DFT results

Sn3Si7 [Imm2], neutral V_Si defect (site 1 of 7), 30-atom supercell, Sn-rich conditions
functional: HSE
remark: doubtful: it includes the strain energy of another functional's geometry
defect formation enthalpy ΔHf: 3.91 eV

MgZrRh [Pnma], (001) surface, 8.2 Å film
functional: PET-MAD-S 1.6 (machine-learned potential)
surface energy σ: 1.86 J m⁻²

Ca5ZnO6 [C2/m]
functional: LDA
average electron effective mass: 0.40 m_e

Nb2In [I4/mmm]
functional: r²SCAN
density of states N(E) averaged over approximately EF ± 0.4 eV: 0.810 states/eV per atom

RhZnSb [F-43m]
functional: GGA-PBEsol
theoretical band gap: 0.00 eV

CoCu7 [P21/m], (010) face, film thickness 5.0 Å
functional: MACE-MPA-0 (machine-learned potential)
surface energy σ: 1.58 J m⁻²

W2NiP3 [C2/m], (100) face, film thickness 12.1 Å
functional: r²SCAN+SOC
surface energy σ: 1.96 J m⁻²

Ba3SrTa2O9 [P-3m1], Rb_Ba defect (12-fold site), 11.1% Rb doping
functional: r²SCAN
theoretical maximum gap around the Fermi energy: 3.795 eV
theoretical E_LUMO − E_HOMO: 0.000 eV

AgBiSF2 [Cmcm], (110) face, film thickness 11.0 Å
functional: HSE
remark: doubtful: the cells may differ in a second way, such as a distortion that only some of them made, so their differences needn't come from the stated change
theoretical band gap: 3.79 eV

In6N4PAs [P3m1], C_N defect (site 3 of 4), site fraction 1/12
functional: r²SCAN
lattice parameter a: 3.733 angstrom
lattice constant c: 18.94 angstrom
⟨d⟩ from the doped site to its 4 NNs: 2.205 angstrom
change in cell volume per atom: 0.305 %

SrMgCu10 [Pmmm], neutral Cu_i defect, 24-atom simulation cell, with respect to the elemental phases
functional: LDA
remark: doubtful: it includes the strain energy of another functional's geometry
defect formation enthalpy ΔHf: -0.04 eV

IrSnSe4 [C2/m], nanosheet, thickness 1 layer
functional: r²SCAN+D3(BJ)
WF: 5.97 eV